Computed values

- NaAgF4 in I4/mcm: r2SCAN clamped-ion permittivity ε∞ computed with the r2SCAN functional 2.73
- Bi2SnS4 in R-3m: r2SCAN clamped-ion permittivity ε∞ computed with the r2SCAN functional 13.03
- RbSb2Se4 in P-1: r2SCAN clamped-ion permittivity ε∞ computed with the r2SCAN functional 9.31
- In2GeSe in I-42d: r2SCAN clamped-ion permittivity ε∞ computed with the r2SCAN functional 13.53
- Na2WTe4O12 in C2/c: r2SCAN clamped-ion permittivity ε∞ computed with the r2SCAN functional 4.52
- OsSi2 in Cmce: r2SCAN clamped-ion permittivity ε∞ computed with the r2SCAN functional 15.35
- Ag2CdGeTeSe3 in P1: r2SCAN clamped-ion permittivity ε∞ computed with the r2SCAN functional 8.97
- SrSCl in Cmce: r2SCAN clamped-ion permittivity ε∞ computed with the r2SCAN functional 3.69
- Mg2ZnO3 in Immm: r2SCAN clamped-ion permittivity ε∞ computed with the r2SCAN functional 3.51
- In3GaO6 in R-3: r2SCAN clamped-ion permittivity ε∞ computed with the r2SCAN functional 4.24
- Ca3BN3 in P4/mmm: r2SCAN clamped-ion permittivity ε∞ computed with the r2SCAN functional 4.89
- BaWTeO5F2 in P21/c: r2SCAN clamped-ion permittivity ε∞ computed with the r2SCAN functional 3.61